Calculated properties

Ba2VO4 (space group No. 139), bands: r2scan; constrained RPA (on r2SCAN's bands without spin); constrained-RPA on-site interaction U for the frontier d manifold: 3.5 eV; Hund's exchange JH of the frontier d bands from constrained RPA: 0.40 eV; U_cRPA/W for the frontier d states: 1.66; energy cost of moving an electron between two ions divided by the hopping broadening of its orbitals: 1.82
Cs6V2Br5F7 (space group No. 123), bands: r2scan; constrained RPA (on r2SCAN's bands without spin); constrained-RPA on-site interaction U for the frontier d manifold: 7.2 eV; Hund's exchange JH of the frontier d bands from constrained RPA: 0.54 eV; U_cRPA/W for the frontier d states: 5.88; energy cost of moving an electron between two ions divided by the hopping broadening of its orbitals: 5.38
MgV2O5 (space group No. 63), bands: r2scan; constrained RPA (on r2SCAN's bands without spin); constrained-RPA on-site interaction U for the frontier d manifold: 3.5 eV; U_cRPA/W for the frontier d states: 3.30; energy cost of moving an electron between two ions divided by the hopping broadening of its orbitals: 3.57
ZrVF6 (space group Fm-3m), bands: r2scan; constrained RPA (on r2SCAN's bands without spin); constrained-RPA on-site interaction U for the frontier d manifold: 5.0 eV; Hund's exchange JH of the frontier d bands from constrained RPA: 0.47 eV; U_cRPA/W for the frontier d states: 11.80; energy cost of moving an electron between two ions divided by the hopping broadening of its orbitals: 13.09
Zn2CrO4 (space group No. 227), bands: r2scan; constrained RPA (on r2SCAN's bands without spin); constrained-RPA on-site interaction U for the frontier d manifold: 3.2 eV; Hund's exchange JH of the frontier d bands from constrained RPA: 0.45 eV; U_cRPA/W for the frontier d states: 4.32; energy cost of moving an electron between two ions divided by the hopping broadening of its orbitals: 4.52
copper hydroxide fluoride (space group No. 4); constrained RPA (on PBEsol's bands without spin); constrained-RPA on-site interaction U for the frontier d manifold: 3.7 eV; Hund's exchange JH of the frontier d bands from constrained RPA: 0.41 eV; U_cRPA/W for the frontier d states: 1.74; energy cost of moving an electron between two ions divided by the hopping broadening of its orbitals: 2.31
cupric fluoride (space group No. 60); constrained RPA (on PBEsol's bands without spin); constrained-RPA on-site interaction U for the frontier d manifold: 8.1 eV; Hund's exchange JH of the frontier d bands from constrained RPA: 0.64 eV; U_cRPA/W for the frontier d states: 2.96; energy cost of moving an electron between two ions divided by the hopping broadening of its orbitals: 4.65
alpha-iron(II) sulfate (space group No. 63); constrained RPA (on PBEsol's bands without spin); constrained-RPA on-site interaction U for the frontier d manifold: 5.3 eV; Hund's exchange JH of the frontier d bands from constrained RPA: 0.57 eV; U_cRPA/W for the frontier d states: 2.58; energy cost of moving an electron between two ions divided by the hopping broadening of its orbitals: 5.52
Rb2NiF5 (space group P4/mmm); constrained RPA (on PBEsol's bands without spin); constrained-RPA on-site interaction U for the frontier d manifold: 6.7 eV; Hund's exchange JH of the frontier d bands from constrained RPA: 0.49 eV; U_cRPA/W for the frontier d states: 2.95; energy cost of moving an electron between two ions divided by the hopping broadening of its orbitals: 4.31
lithium cuprate (space group No. 71), bands: r2scan; constrained RPA (on r2SCAN's bands without spin); constrained-RPA on-site interaction U for the frontier d manifold: 4.0 eV; U_cRPA/W for the frontier d states: 3.68; energy cost of moving an electron between two ions divided by the hopping broadening of its orbitals: 4.97
Cs2CuHgF6 (space group No. 139), bands: r2scan; constrained RPA (on r2SCAN's bands without spin); constrained-RPA on-site interaction U for the frontier d manifold: 4.1 eV; U_cRPA/W for the frontier d states: 12.30; energy cost of moving an electron between two ions divided by the hopping broadening of its orbitals: 11.95
CsFeO2 (space group No. 122), bands: r2scan; constrained RPA (on r2SCAN's bands without spin); constrained-RPA on-site interaction U for the frontier d manifold: 5.2 eV; Hund's exchange JH of the frontier d bands from constrained RPA: 0.47 eV; U_cRPA/W for the frontier d states: 1.46; energy cost of moving an electron between two ions divided by the hopping broadening of its orbitals: 2.71
Li2CoCl4 (space group No. 227); constrained RPA (on PBEsol's bands without spin); constrained-RPA on-site interaction U for the frontier d manifold: 4.6 eV; Hund's exchange JH of the frontier d bands from constrained RPA: 0.47 eV; U_cRPA/W for the frontier d states: 6.50; energy cost of moving an electron between two ions divided by the hopping broadening of its orbitals: 8.71
NaLaTc2O6 (space group Pmn21), bands: pbesol; constrained RPA (on PBEsol's bands without spin); constrained-RPA on-site interaction U for the frontier d manifold: 2.3 eV; Hund's exchange JH of the frontier d bands from constrained RPA: 0.26 eV; U_cRPA/W for the frontier d states: 0.73; energy cost of moving an electron between two ions divided by the hopping broadening of its orbitals: 1.05
Cs3Mo2Cl9 (space group No. 164), bands: r2scan; constrained RPA (on r2SCAN's bands without spin); constrained-RPA on-site interaction U for the frontier d manifold: 3.7 eV; Hund's exchange JH of the frontier d bands from constrained RPA: 0.31 eV; U_cRPA/W for the frontier d states: 4.61; energy cost of moving an electron between two ions divided by the hopping broadening of its orbitals: 4.58
cobalt(III) fluoride (space group No. 141), bands: r2scan; constrained RPA (on r2SCAN's bands without spin); constrained-RPA on-site interaction U for the frontier d manifold: 6.2 eV; Hund's exchange JH of the frontier d bands from constrained RPA: 0.52 eV; U_cRPA/W for the frontier d states: 1.51
NaCr2O4 (space group No. 63); constrained RPA (on PBEsol's bands without spin); constrained-RPA on-site interaction U for the frontier d manifold: 3.0 eV; Hund's exchange JH of the frontier d bands from constrained RPA: 0.42 eV; U_cRPA/W for the frontier d states: 1.35
KFeSiO4 (space group No. 173), bands: r2scan; constrained RPA (on r2SCAN's bands without spin); constrained-RPA on-site interaction U for the frontier d manifold: 5.0 eV; Hund's exchange JH of the frontier d bands from constrained RPA: 0.44 eV; U_cRPA/W for the frontier d states: 2.78; energy cost of moving an electron between two ions divided by the hopping broadening of its orbitals: 9.91
Sr2CuTeO6 (space group I4/m); constrained RPA (on PBEsol's bands without spin); constrained-RPA on-site interaction U for the frontier d manifold: 1.9 eV; U_cRPA/W for the frontier d states: 2.91; energy cost of moving an electron between two ions divided by the hopping broadening of its orbitals: 3.00
vanadyl molybdate (space group No. 85), bands: r2scan; constrained RPA (on r2SCAN's bands without spin); constrained-RPA on-site interaction U for the frontier d manifold: 2.0 eV; U_cRPA/W for the frontier d states: 2.37; energy cost of moving an electron between two ions divided by the hopping broadening of its orbitals: 2.31
nickel phosphorus triselenide (space group No. 12); constrained RPA (on PBEsol's bands without spin); constrained-RPA on-site interaction U for the frontier d manifold: 1.3 eV; Hund's exchange JH of the frontier d bands from constrained RPA: 0.24 eV; U_cRPA/W for the frontier d states: 1.02; energy cost of moving an electron between two ions divided by the hopping broadening of its orbitals: 1.23
Ra2MnNbO6 (space group No. 139); constrained RPA (on PBEsol's bands without spin); constrained-RPA on-site interaction U for the frontier d manifold: 2.5 eV; Hund's exchange JH of the frontier d bands from constrained RPA: 0.37 eV; U_cRPA/W for the frontier d states: 1.61; energy cost of moving an electron between two ions divided by the hopping broadening of its orbitals: 4.62
K2Cu3Cl2F6 (space group No. 166), bands: r2scan; constrained RPA (on r2SCAN's bands without spin); constrained-RPA on-site interaction U for the frontier d manifold: 4.3 eV; Hund's exchange JH of the frontier d bands from constrained RPA: 0.47 eV; U_cRPA/W for the frontier d states: 4.78; energy cost of moving an electron between two ions divided by the hopping broadening of its orbitals: 3.72
AlCrO3 (space group No. 148); constrained RPA (on PBEsol's bands without spin); constrained-RPA on-site interaction U for the frontier d manifold: 4.0 eV; Hund's exchange JH of the frontier d bands from constrained RPA: 0.48 eV; U_cRPA/W for the frontier d states: 2.82
Ca2FeO4 (space group No. 14); constrained RPA (on PBEsol's bands without spin); constrained-RPA on-site interaction U for the frontier d manifold: 2.4 eV; Hund's exchange JH of the frontier d bands from constrained RPA: 0.33 eV; U_cRPA/W for the frontier d states: 0.50; energy cost of moving an electron between two ions divided by the hopping broadening of its orbitals: 1.50
rubidium tetrachlorocuprate (space group No. 64); constrained RPA (on PBEsol's bands without spin); constrained-RPA on-site interaction U for the frontier d manifold: 2.0 eV; U_cRPA/W for the frontier d states: 3.39; energy cost of moving an electron between two ions divided by the hopping broadening of its orbitals: 4.01
cesium manganese tribromide (space group No. 194), bands: r2scan; constrained RPA (on r2SCAN's bands without spin); constrained-RPA on-site interaction U for the frontier d manifold: 4.6 eV; Hund's exchange JH of the frontier d bands from constrained RPA: 0.50 eV; U_cRPA/W for the frontier d states: 1.79; energy cost of moving an electron between two ions divided by the hopping broadening of its orbitals: 6.59
copper metasilicate (space group No. 15); constrained RPA (on PBEsol's bands without spin); constrained-RPA on-site interaction U for the frontier d manifold: 2.8 eV; U_cRPA/W for the frontier d states: 2.07; energy cost of moving an electron between two ions divided by the hopping broadening of its orbitals: 2.30
O'3-sodium manganese dioxide; constrained RPA (on PBEsol's bands without spin); constrained-RPA on-site interaction U for the frontier d manifold: 4.5 eV; Hund's exchange JH of the frontier d bands from constrained RPA: 0.47 eV; U_cRPA/W for the frontier d states: 2.13; energy cost of moving an electron between two ions divided by the hopping broadening of its orbitals: 3.63
CaVO3 (space group No. 15); constrained RPA (on PBEsol's bands without spin); constrained-RPA on-site interaction U for the frontier d manifold: 3.0 eV; Hund's exchange JH of the frontier d bands from constrained RPA: 0.39 eV; U_cRPA/W for the frontier d states: 1.32; energy cost of moving an electron between two ions divided by the hopping broadening of its orbitals: 1.05
monazite lanthanum chromate(V), bands: r2scan; constrained RPA (on r2SCAN's bands without spin); constrained-RPA on-site interaction U for the frontier d manifold: 3.5 eV; Hund's exchange JH of the frontier d bands from constrained RPA: 0.39 eV; U_cRPA/W for the frontier d states: 5.58; energy cost of moving an electron between two ions divided by the hopping broadening of its orbitals: 5.26
CsNaNi2F6 (space group No. 38); constrained RPA (on PBEsol's bands without spin); constrained-RPA on-site interaction U for the frontier d manifold: 8.0 eV; Hund's exchange JH of the frontier d bands from constrained RPA: 0.65 eV; U_cRPA/W for the frontier d states: 3.41; energy cost of moving an electron between two ions divided by the hopping broadening of its orbitals: 4.91